DFT results

C12H4F4Cl2O2 (P-1) (pressurized to 1 GPa) was studied in HSE06+D3(BJ), where its calculated bandgap energy equals 2.17 eV.